Hf2V3Fe (space group P6_3/mmc) / DFT-r2SCAN / electric field gradient Vzz at Hf 0.96 ×10²¹ V/m² / η of the EFG at Hf 0.15 / magnitude of e²qQ/h at the Hf site 78.2 MHz / highest ν_NQR(Hf) 16.7 MHz / electric field gradient Vzz at V 1.27 ×10²¹ V/m² / η of the EFG at V 0.27
C12H12N4NiO4 (space group Fddd) / DFT-HSE06 / calculated Eg (direct) 3.66 eV
Ni2In-type SrF2 / DFT-r2SCAN / non-SOC r2SCAN band gap 7.03 eV
Ba4US6 (space group R-3c) / r2SCAN+rVV10 / ΔHf -2.31 eV/atom